crystal & theory & result \\
\hline
Zn substituting for one Ir atom 0.7 Å beneath the stepped Ir(211) surface & rev-vdW-DF2 & Zn height above the topmost atoms of the clean surface -0.37 angstrom; deviation of the zinc atom from the regular lattice position 0.40 angstrom; Zn–Ir nearest-neighbour distance 2.66 angstrom; q$_{Bader}$(Zn) 0.53 e; largest atomic displacement in the host lattice 0.09 angstrom \\
Zn substituting for one Mo atom 0.7 Å beneath the stepped Mo(321) surface & rev-vdW-DF2 & Zn height above the topmost atoms of the clean surface -0.50 angstrom; deviation of the zinc atom from the regular lattice position 0.26 angstrom; Zn–Mo nearest-neighbour distance 2.74 angstrom; q$_{Bader}$(Zn) -0.14 e; largest atomic displacement in the host lattice 0.09 angstrom \\
Zn in place of one Ru atom 0.2 Å below the Ru/Si-terminated CsCl-type RuSi(110) surface & rev-vdW-DF2 & Zn height above the topmost atoms of the clean surface 0.28 angstrom; deviation of the zinc atom from the regular lattice position 0.45 angstrom; Zn–Si nearest-neighbour distance 2.65 angstrom; Zn–Ru nearest-neighbour distance 2.86 angstrom; q$_{Bader}$(Zn) 0.29 e; largest atomic displacement in the host lattice 0.17 angstrom \\
Zn_Rh defect 5.2 Å below the Rh(110) surface & rev-vdW-DF2 & Zn height above the topmost atoms of the clean surface -5.27 angstrom; deviation of the zinc atom from the regular lattice position 0.04 angstrom; Zn–Rh nearest-neighbour distance 2.65 angstrom; q$_{Bader}$(Zn) 0.46 e; largest atomic displacement in the host lattice 0.03 angstrom \\